Simulation summary

## Cs<sub>2</sub>KRhCl<sub>6</sub> (Fm-3m, cubic), lattice parameters set to Cs<sub>2</sub>AgRhCl<sub>6</sub> values
DFT (r2SCAN) results
mean distance to the closest neighbouring atom: 2.617 angstrom
average distance from the K site to its 6 nearest neighbors: 2.779 angstrom